Simulation summary

| crystal | symmetry | case | functional | remark | result |
|---|---|---|---|---|---|
| LaSb5O12 | R-3m | La vacancy | r²SCAN with HSE06 band edges | further charges may be stable | unpaired electrons (charge 0) 1; unpaired electrons (charge -3) 0.00 |
| ZnS | - | N migration by the interstitial mechanism, zinc-blende, charge -1 | RPA+ on HSE06's orbitals | this method missed its lab check | migration barrier (in all three dimensions) 1.45 eV |
| Na2CrO4 | Cmcm | (010) surface, ending in half a plane of O over Na | r²SCAN | - | filled surface states above valence top 0.28 eV; tensile surface stress averaged over directions 0.4 N/m |
| CaLaFeSbO6 (1 -1 1) surface | P1 | O-terminated, with O and La beneath, from the bulk band edges | r²SCAN+U | - | electron affinity 2.0 eV |
| zinc beryllium telluride ZnBeTe2 | Pmn21 | point defect Al_Zn, in the growth that favours it most | r²SCAN+rVV10 with HSE06 band edges | - | formation energy with Fermi level in mid gap 0.59 eV |
| quartz (silica) | P3221 | point defect Al_Si | PBE0 | - | transition level above valence band (+1/0) 0.56 eV; transition level above valence band (0/-1) 1.71 eV |
| diamond cubic Si | Fd-3m | Zn on Si's site next to interstitial Si | HSE06 | Zn_Si–Si_i(0) has rearranged away from the named sites; shallow levels aren't counted | lowest stable charge 0 e |
| beta-Ga2O3 | C2/m | Zn on Ga's site next to Zn on Ga's site | HSE06 | - | transition level above valence band (0/-1) 1.33 eV; transition level below conduction band (0/-1) 2.86 eV; transition level above valence band (-1/-2) 1.71 eV; transition level below conduction band (-1/-2) 2.48 eV |
| BaB2Se4 | Cc | point defect N_Se, site 4a at 0.31 0.05 0.79, in the growth that favours it most | r²SCAN+rVV10 with HSE06 band edges | further charges may be stable | formation energy with Fermi level in mid gap 2.11 eV |
| melilite-type Ba2CoGe2O7 (1 0 0) surface | - | terminated by a half-occupied layer of CoO, with O beneath | r²SCAN+U | - | moment within spheres of topmost atoms (Co) 2.40 μB |
| strontium lanthanum gallium oxide Sr2LaGaO5 | Fmmm | point defect Ga_La | r²SCAN with HSE06 band edges | - | emission width at 300 K (hole capture at charge -2) 0.68 eV |
| rhombohedral lanthanum aluminate | - | v_O–v_La center | r²SCAN | - | binding energy (positive if they attract) (v_La(-2) + v_O(+2) → v_La–v_O(0)) 0.99 eV; binding energy (positive if they attract) (v_La(-3) + v_O(+2) → v_La–v_O(-1)) 1.19 eV; binding energy (positive if they attract) (v_La(-3) + v_O(+1) → v_La–v_O(-2)) 0.54 eV; binding energy (positive if they attract) (v_La(-3) + v_O(0) → v_La–v_O(-3)) -0.07 eV |
| Cu2AuPSe4 (1 1 0) surface | I-42m | AuPSe2-terminated, with Se beneath | r²SCAN | - | work function 5.6 eV |
| zirconium niobium carbide ZrNb5C5 | C2/m | (0 1 0) face, ZrNb5C5-terminated, with ZrNb5C5 beneath | r²SCAN | - | tensile surface stress averaged over directions 2.4 N/m |
| La3Pd2ZnIn3 intermetallic | P-62m | (0001) face, La3Zn-terminated, with Pd2In3 beneath and, on the other side, Pd2In3-terminated, with La3Zn beneath | r²SCAN | - | mean surface energy 1.18 J/m²; mean tensile surface stress averaged over directions 0.8 N/m |
| ordered Ba1.5Ca0.5Sn (1 1 0) surface | Ibam | terminated by a half-occupied layer of Ba, with Ba beneath | r²SCAN | - | empty surface states below conduction bottom 0.21 eV; tensile surface stress averaged over directions 0.5 N/m |
| ordered InAs0.5P0.5 | I-42d | point defect P_In, in the growth that favours it most | r²SCAN+rVV10 with HSE06 band edges | - | formation energy with Fermi level in mid gap 1.41 eV |
| Cu2UO2(PO4)2 | C2/m | (001) surface, ending in half a plane of Cu over O | r²SCAN | - | outer atoms move out from slab middle (Cu) -0.79 Å |
| zinc thiogallate | P-42m | point defect N_S, in the growth that favours it most | r²SCAN with HSE06 band edges | - | formation energy with Fermi level at valence band top (charge +2) 2.33 eV; formation energy with Fermi level at valence band top (charge 0) 2.56 eV; formation energy with Fermi level at valence band top (charge -1) 3.90 eV |
| Cu3TaTe3Se | R3m | (11-20) surface, ending in Te over half a plane of Cu and CuTaTeSe | r²SCAN+rVV10 | - | surface energy 0.7 J/m2 |
| La2Ti2SiO9 | C2/m | point defect Mg_La, site 4i at 0.11 0 0.69, in the growth that favours it most | r²SCAN with HSE06 band edges | further charges may be stable | formation energy with Fermi level at valence band top (charge +1) 3.03 eV; formation energy with Fermi level at valence band top (charge 0) 2.80 eV; formation energy with Fermi level at valence band top (charge -1) 3.98 eV |
| NiAs-type aluminum phosphide (0001) surface | P63/mmc | terminated by a half-occupied layer of P, with Al beneath | r²SCAN | - | outer atoms move out from slab middle (P) 0.08 Å |
| strontium rhodium oxide Sr4RhO6 | R-3c | (02-21) face, terminated by O (out of Sr2O2), with O and Sr2Rh beneath, from the bulk band edges | r²SCAN | - | electron affinity 3.5 eV |
| Sc2Se3 | C2/m | (010) surface, ending in ScSe2 over Sc2Se2, from the bulk band edges | r²SCAN | - | ionization potential 5.3 eV |